DFT results

Calculations on the reaction N-H* + Si2Cl6 → N-Si(SiCl3)Cl2* + HCl (first ligand exchange; SiCl3 = trichlorosilyl) on NH₂/H-terminated Si(100)-(2×1) (one of each per dimer, all NH₂ on the same side of the dimer row) (cell area 1.18 nm²) with HSE06-D3(BJ)//r²SCAN+rVV10 (remark: its k-points omit Γ, so the gap may be too wide) yield a slab ε_LUMO referenced to the vacuum level (after the step, any evolved gas removed) of -3.27 eV.